DFT results

compound & case & method & remark & net Ir GPC at 100 °C [atoms/nm²] & net Ir GPC at 200 °C [atoms/nm²] \\
\hline
thermal ALD of Ir on Ir(111) from Ir(CH2CHCH2)3, then NH3 & doses: 10 Pa for 2 s then 100 Pa for 10 s, with 5 s purges & a mean-field microkinetic model on optB88-vdW//rev-vdW-DF2 (worse than guessing on published processes) & this model missed its lab check; the precursor already loosens a ligand as it lands; the model has no sink for the precursor's carbon, so any that stays limits growth; no growth of Ir, with solid C favoured; that may be false, as this functional puts deposition too far uphill & 0.00 & 0.025 \\